First-principles data

Al2Au2Zr (space group No. 129) by LDA → DOS within ~0.2 eV of EF 0.462 states/eV per atom